Simulation summary

Formula & Case & Functional & Remark & Result \\
\hline
reaction H2* → 2 H* on Al-terminated θ-CuAl2(001) precovered with 15.7 Al per nm² & 1.46 nm² cell & optB88-vdW//rev-vdW-DF2 & the same calculation in rev-vdW-DF2 missed its lab check on clean surfaces' barriers; the surface itself rearranges & reverse E$_{a}$ relative to isolated adsorbed products 0.95 eV; transition-state energy relative to the gas-phase reactant 0.71 eV; ΔΔE_TS (covered − clean, each vs. gas phase) 0.09 eV \\
amorphous InGaZnO4 & In atom (bonded to 5 O; 3.93 Å from the defect) at interstitial H (charge +1; as a hydroxyl; nearest metals Ga at 2.5 Å, Zn at 2.5 Å, Zn at 2.7 Å, Ga at 2.8 Å and Ga at 3.0 Å) & LAK on r²SCAN geometries & such values missed their lab check, which had only other elements; a learned potential made the glass; includes a lasting rearrangement of the glass & ¹¹⁵In quadrupolar coupling constant C_Q -190 MHz \\